First-principles data

* CsKGe$_2$I$_6$ (R3m): PET-OMAD-S (machine-learned potential) (remark: doubtful: the cell and its end members may not have kept one structure) enthalpy of mixing ΔH$_{mix}$ from the R3m end members CsGeI$_3$ and KGeI$_3$ 0.380 meV/atom